Calculated properties

compound & case & functional & remark & result \\
\hline
non-crystalline InGaZnO$_4$ & In atom (neighbours O at 2.03, 2.16, 2.22 and 2.32 Å; H at 1.89 and 2.45 Å; nearest metal In at 3.13 Å; 1.89 Å from the defect) at an O vacancy holding two H (charge 0; as two H on metals; the missing O was bonded to 2 In and 1 Zn; nearest metals In at 2.0 Å, In at 2.4 Å, Zn at 3.2 Å, Ga at 3.3 Å and Ga at 3.6 Å) & HSE06 on r²SCAN geometries & such values missed their lab check, which had only other elements; a learned potential made the glass & ¹¹⁵In NQCC (C_Q) -357 MHz; asymmetry parameter η of the electric field gradient tensor 0.39 \\
amorphous In-Ga oxide (In:Ga = 2:1) & In atom (bonded to 5 O; 3.69 Å from the defect) at an O vacancy (charge +2; the missing O was bonded to 2 In and 1 Ga; nearest metals Ga at 1.8 Å, In at 2.5 Å, In at 2.6 Å, In at 2.9 Å and In at 3.4 Å) & DFT (r2SCAN) & such values missed their lab check, which had only other elements; a learned potential made the glass; includes a lasting rearrangement of the glass & ¹¹⁵In NQCC (C_Q) -277 MHz; asymmetry parameter η of the electric field gradient tensor 0.66 \\
amorphous InGaZnO_x (In/Ga/Zn molar ratio 3/1/2) & In atom (bonded to 5 O at 2.02 to 2.31 Å), defect-free, quenched sample 3 & LAK on r²SCAN geometries & such values missed their lab check, which had only other elements; a learned potential made the glass & ¹¹⁵In NQCC (C_Q) -129 MHz \\
amorphous In-Ga-Zn oxide (In:Ga:Zn = 4:2:3) & In atom (bonded to 5 O; to 6 O without the defect; 2.27 Å from the defect) at an O vacancy (charge +2; the missing O was bonded to 2 In, 1 Ga and 1 Zn; nearest metals Zn at 2.0 Å, In at 2.3 Å, In at 2.4 Å, Ga at 2.5 Å and Ga at 2.7 Å) & HSE06 on r²SCAN geometries & such values missed their lab check, which had only other elements; a learned potential made the glass & ¹¹⁵In NQCC (C_Q) 384 MHz \\